Calculations on gaseous MnCp(CO)(NH3)⁺ (sextet, cation of: ammine(carbonyl)(cyclopentadienyl)manganese) with ωB97X-D3(BJ) (remark: a ground state's spin is unsure) yield a net atomic charge of manganese in the Hirshfeld scheme of 0.43 e, a Cp ligand charge (Hirshfeld) of 0.02 e, a Hirshfeld charge on the CO ligand of 0.20 e, a q_Hirshfeld(NH3) of 0.34 e, a Hirshfeld spin on Mn of 4.55 and a Hirshfeld spin density on the cyclopentadienyl ligand of 0.30.